Calculated properties

B11 TiAu [P4/nmm] | PBEsol + spin-orbit coupling | ħω_p: 3.9 eV | v_F,rms: 0.43 ×10⁶ m/s | density of states at the Fermi level for both spins: 0.52 per eV per atom | λ: 0.24 | transport electron-phonon coupling constant: 0.24 | phonon energy ħω where cumulative λ_tr(ω) reaches λ_tr/2: 14 meV